{"compound": "TiVCP", "space_group": "P-3m1", "method": "DFT (r2SCAN)", "occupation n_3p per P atom": 3.7, "occupied P 3p band center relative to the Fermi level [eV]": -4.02}
{"compound": "tetragonal HfPd5Ge", "space_group": "P4/mmm, No. 123", "method": "DFT (r2SCAN)", "occupation n_5d per Hf atom": 2.7, "occupied Hf 5d band center relative to the Fermi level [eV]": -3.84, "occupation n_4d per Pd atom": 9.3, "occupied Pd 4d band center relative to the Fermi level [eV]": -3.90, "occupation n_4s per Ge atom": 1.4, "occupied Ge 4s band center relative to the Fermi level [eV]": -9.97}
{"compound": "monoclinic BiInS2", "space_group": "P2_1/m, No. 11", "method": "r2SCAN+rVV10", "occupation n_6s per Bi atom": 1.9, "occupied Bi 6s band center relative to the Fermi level [eV]": -10.85, "occupation n_6p per Bi atom": 2.7, "occupied Bi 6p band center relative to the Fermi level [eV]": -2.99, "occupation n_5s per In atom": 0.9, "occupied In 5s band center relative to the Fermi level [eV]": -6.98}
{"compound": "Cs4KCd3F12", "space_group": "Im-3m", "method": "DFT (r2SCAN)", "occupation n_5p per Cs atom": 6.0, "occupied Cs 5p band center relative to the Fermi level [eV]": -5.11, "occupation n_3p per K atom": 6.0, "occupied K 3p band center relative to the Fermi level [eV]": -9.76, "occupation n_4d per Cd atom": 9.9, "occupied Cd 4d band center relative to the Fermi level [eV]": -5.43}
{"compound": "Ni4ZnN", "space_group": "C2/c", "method": "DFT (r2SCAN)", "occupation n_3d per Ni atom": 8.8, "occupied Ni 3d band center relative to the Fermi level [eV]": -2.03, "occupation n_3d per Zn atom": 10, "occupied Zn 3d band center relative to the Fermi level [eV]": -7.33, "occupation n_2p per N atom": 4.3, "occupied N 2p band center relative to the Fermi level [eV]": -7.42}
{"compound": "monoclinic C6H16Cl4MnN2", "space_group": "P2_1/m, No. 11", "method": "r2SCAN+rVV10", "occupation n_2p per C atom": 2.9, "band center ε_2p − E_VBM of occupied C states [eV]": -6.07, "occupation n_3p per Cl atom": 5.7, "band center ε_3p − E_VBM of occupied Cl states [eV]": -2.16}
{"compound": "tetragonal Sc4TcTl3", "space_group": "P4/mmm, No. 123", "method": "DFT (r2SCAN)", "occupation n_3d per Sc atom": 1.8, "occupied Sc 3d band center relative to the Fermi level [eV]": -1.46, "occupation n_4d per Tc atom": 6.4, "occupied Tc 4d band center relative to the Fermi level [eV]": -1.38, "occupation n_6s per Tl atom": 1.4, "occupied Tl 6s band center relative to the Fermi level [eV]": -7.07}
{"compound": "tetragonal La2MgNi4Ga3", "space_group": "P-4m2, No. 115", "method": "DFT (r2SCAN)", "occupation n_5d per La atom": 2.3, "occupied La 5d band center relative to the Fermi level [eV]": -2.48, "occupation n_4f per La atom": 0.2, "occupied La 4f band center relative to the Fermi level [eV]": -1.64, "occupation n_3d per Ni atom": 8.9, "occupied Ni 3d band center relative to the Fermi level [eV]": -1.80}
{"compound": "monoclinic UTiF7", "space_group": "P2_1, No. 4", "method": "r2SCAN+U", "occupation n_6d per U atom": 1.1, "band center ε_6d − E_VBM of occupied U states [eV]": -6.71, "occupation n_5f per U atom": 2.6, "band center ε_5f − E_VBM of occupied U states [eV]": -1.99, "occupation n_3d per Ti atom": 1.9, "band center ε_3d − E_VBM of occupied Ti states [eV]": -3.61}
{"compound": "monoclinic Sr2ScMoO6", "space_group": "C2/m, No. 12", "method": "r2SCAN+U", "occupation n_3d per Sc atom": 1.3, "band center ε_3d − E_VBM of occupied Sc states [eV]": -4.05, "occupation n_4d per Mo atom": 3.5, "band center ε_4d − E_VBM of occupied Mo states [eV]": -5.00, "occupation n_2p per O atom": 5.1, "band center ε_2p − E_VBM of occupied O states [eV]": -3.53}
{"compound": "cubic ScHfMn4", "space_group": "F-43m, No. 216", "method": "DFT (r2SCAN)", "occupation n_3d per Sc atom": 2.0, "occupied Sc 3d band center relative to the Fermi level [eV]": -1.68, "occupation n_5d per Hf atom": 3.3, "occupied Hf 5d band center relative to the Fermi level [eV]": -1.86, "occupation n_3d per Mn atom": 5.7, "occupied Mn 3d band center relative to the Fermi level [eV]": -2.81}
{"compound": "ScCuAuAl", "space_group": "F-43m", "method": "DFT (r2SCAN)", "occupation n_3p per Al atom": 2.8, "occupied Al 3p band center relative to the Fermi level [eV]": -3.27}
{"compound": "cubic LaCu3Rh4O12", "space_group": "Im-3, No. 204", "method": "r2SCAN+U", "occupation n_4d per Rh atom": 7.0, "occupied Rh 4d band center relative to the Fermi level [eV]": -3.31, "occupation n_2p per O atom": 4.9, "occupied O 2p band center relative to the Fermi level [eV]": -4.12}
{"compound": "monoclinic Ag3AuZn", "space_group": "C2/m, No. 12", "method": "DFT (r2SCAN)", "occupation n_4d per Ag atom": 9.9, "occupied Ag 4d band center relative to the Fermi level [eV]": -4.91, "occupation n_5d per Au atom": 9.8, "occupied Au 5d band center relative to the Fermi level [eV]": -4.68, "occupation n_3d per Zn atom": 10, "occupied Zn 3d band center relative to the Fermi level [eV]": -7.76}
{"compound": "tetragonal Na4UMo4O16", "space_group": "I4_1/a, No. 88", "method": "r2SCAN+U", "occupation n_6d per U atom": 1.4, "band center ε_6d − E_VBM of occupied U states [eV]": -5.05, "occupation n_5f per U atom": 2.6, "band center ε_5f − E_VBM of occupied U states [eV]": -0.98, "occupation n_4d per Mo atom": 3.4, "band center ε_4d − E_VBM of occupied Mo states [eV]": -5.32}
{"compound": "TiRuPdAl", "space_group": "P4mm", "method": "DFT (r2SCAN)", "occupation n_3d per Ti atom": 2.7, "occupied Ti 3d band center relative to the Fermi level [eV]": -3.02, "occupation n_4d per Ru atom": 7.5, "occupied Ru 4d band center relative to the Fermi level [eV]": -3.17, "occupation n_4d per Pd atom": 9.2, "occupied Pd 4d band center relative to the Fermi level [eV]": -4.36}